Simulation summary

According to evGW0@r2SCAN, Ca₂PF (space group Pmmn, orthorhombic) (+1% (001) biaxial strain) has a calculated Eg (direct) of 2.718 eV.